DFT results

Task: estimate the r2SCAN+rVV10 result for NaAuBr4 (space group P21/c).
Answer: hole effective mass at 4° from the normal to the bc plane 1.9 mₑ, b-axis hole effective mass 2.1 mₑ and effective mass of holes at 4° to the c-axis 5.8 mₑ

Q: What does r²SCAN give for Ca3Ta2O8 (space group I4_1/a)?
A: The hole effective mass in the ab plane is 14 mₑ and the m*_h,∥c is 15 mₑ.

Q: What does r2SCAN+rVV10 give for Rb3Y2US6 (space group C2/m)?
A: The b-axis hole effective mass is 5.8 mₑ and the m_h* along a is 5.9 mₑ.

Q: What does r²SCAN give for Cu2Mg11O13 (space group C2/m)?
A: The b-axis hole effective mass is 2.8 mₑ and the m_h* (⊥ ab plane) is 17 mₑ.

Task: estimate the r2SCAN+rVV10 result for Tl4ICl3 (space group Cmmm).
Answer: m*_h,∥c 0.30 mₑ, m_h* along a 0.35 mₑ and b-axis hole effective mass 0.80 mₑ

Q: What does r²SCAN give for KDN (space group P2_1/c)?
A: The effective hole mass along a direction 5° from the a axis is 8.8 mₑ and the b-axis hole effective mass is 47 mₑ.

Q: What does r2SCAN+rVV10 give for Cs2Ge3Br8 (space group C2/m)?
A: The b-axis hole effective mass is 2.5 mₑ, the hole effective mass along a direction 28° from [101] is 6.9 mₑ and the hole effective mass along a direction 17° from [10−1] is 48 mₑ.

Task: estimate the r²SCAN result for Na3Sc3TeS8 (space group R-3m).
Answer: hole effective mass in the ab plane 0.76 mₑ and m*_h,∥c 6.1 mₑ

Q: What does r²SCAN give for Ac2PaPuN6 (space group P2_1/c)?
A: The effective hole mass along a direction 2° from the a axis is 1.1 mₑ, the hole effective mass at 2 degrees from the direction perpendicular to the ab plane is 1.4 mₑ and the b-axis hole effective mass is 1.5 mₑ.

Q: What does r²SCAN give for Na2TlAlF6 (space group R3)?
A: The hole effective mass in the ab plane is 7.1 mₑ and the m*_h,∥c is 19 mₑ.

Q: What does r²SCAN give for Na3AlCr2S6 (space group C2/m)?
A: The b-axis hole effective mass is 2.3 mₑ, the m_h* along a is 2.3 mₑ and the m_h* (⊥ ab plane) is 12 mₑ.

Q: What does r2SCAN+rVV10 give for C17H12N2 (space group P-1)?
A: The m_h* along a is 1.2 mₑ and the hole effective mass along a direction 7° from [01−1] is 22 mₑ.

Q: What does r2SCAN+rVV10 give for Rb4VSe4 (space group P4_2/nmc)?
A: The hole effective mass in the ab plane is 9.2 mₑ and the m*_h,∥c is 13 mₑ.

Task: estimate the r²SCAN result for GdCoH6 (space group R-3m).
Answer: hole effective mass in the ab plane 1.3 mₑ and m*_h,∥c 1.1 mₑ

Task: estimate the r²SCAN result for CuScSnS3 (space group Pnma).
Answer: b-axis hole effective mass 1.1 mₑ, m*_h,∥c 2.3 mₑ and m_h* along a 2.6 mₑ

Task: estimate the r²SCAN result for Ba2PmAg5S6 (space group C2/m).
Answer: b-axis hole effective mass 0.59 mₑ, hole effective mass along a direction 19° from [10−1] 1.5 mₑ and hole effective mass along a direction 7° from [101] 2.5 mₑ

Task: estimate the r²SCAN result for K3NiO2 (space group P4_12_12).
Answer: m*_h,∥c 39 mₑ

Task: estimate the r²SCAN result for Na5RuO5 (space group C2/m).
Answer: hole effective mass at 3 degrees from the direction perpendicular to the ab plane 5.0 mₑ, effective hole mass along a direction 3° from the a axis 14 mₑ and b-axis hole effective mass 29 mₑ

Q: What does r2SCAN+rVV10 give for C10H10N2NaO4ReS2 (space group P-1)?
A: The hole effective mass at 13 degrees from the direction perpendicular to the ab plane is 6.0 mₑ and the hole effective mass along a direction 13° from [110] is 19 mₑ.

Q: What does r2SCAN+U give for Cs2Li2FeO4 (space group P-1)?
A: The hole effective mass along a direction 5° from [01−1] is 12 mₑ and the hole effective mass along a direction 24° from [011] is 37 mₑ.

Q: What does r2SCAN+rVV10 give for BaSrGeSe4 (space group P21/m)?
A: The b-axis hole effective mass is 0.23 mₑ, the hole effective mass at 12° from the normal to the bc plane is 2.5 mₑ and the effective mass of holes at 12° to the c-axis is 4.9 mₑ.

Q: What does r²SCAN give for CrVSe3 (space group P21/m)?
A: The b-axis hole effective mass is 1.4 mₑ, the effective hole mass along a direction 7° from the a axis is 1.6 mₑ and the hole effective mass at 7 degrees from the direction perpendicular to the ab plane is 1.9 mₑ.

Q: What does r2SCAN+rVV10 give for K3Tl2US6 (space group P-1)?
A: The effective hole mass along a direction 3° from the a axis is 11 mₑ.

Task: estimate the r2SCAN+rVV10 result for C13H14N2O2S (space group P21).
Answer: b-axis hole effective mass 5.0 mₑ and m_h* along a 26 mₑ